DFT results

Compound & Space group & Case & Functional & Remark & Result \\
\hline
SrRuO$_3$ (SRO) & R$\bar{3}$c, #167 & neutral Ru vacancy, 30-atom cell & DFT (PBEsol) & doubtful & density of states within about 0.4 eV of the Fermi level 0.527 states/eV per atom; spin polarisation near the Fermi level 14.71 %; net spin moment of the cell 2.65 μB; largest spin moment on one atom 1.111 μB \\
BaSi2 & P6/mmm & Zn substituting for Si, 1 in 24 & DFT (r2SCAN) & - & density of states within about 0.4 eV of the Fermi level 0.446 states/eV per atom \\
Mg$_9$LaRh$_3$ & P$\bar{1}$, #2 & neutral Rh vacancy (next to 10 Mg), 26-atom cell & HSEsol & - & density of states within about 0.4 eV of the Fermi level 0.473 states/eV per atom \\
WRu5Al4 & P4/mmm & neutral Ru-on-W antisite, 40-atom cell & MS-PBEl & - & density of states within about 0.4 eV of the Fermi level 0.669 states/eV per atom \\